In3NAs2 (No. 156), at 4 GPa
functional: HSE06
density of states within about 0.4 eV of the Fermi level: 0.070 states/eV per atom

Sc2PdRh (No. 123)
functional: r2SCAN
density of states within about 0.4 eV of the Fermi level: 0.444 states/eV per atom